Calculated properties

| crystal | theory | remark | harmonic heat capacity (500 K) [J/(g K)] | harmonic heat capacity (600 K) [J/(g K)] |
|---|---|---|---|---|
| amorphous Co-Nb-Ni-Si alloy (20 at.% Nb, 15 at.% Ni and 15 at.% Si, balance Co) | r2SCAN meta-GGA | a learned potential made the glass; some cells are partly ordered | 0.394 | 0.398 |